Calculated properties

Crystal, Symmetry, Method, Mean distance from Na to its 20 nearest neighbours [Å]
ordered K₀.₅Na₀.₅MnFeAs₂, Cmm2, PBEsol, 3.574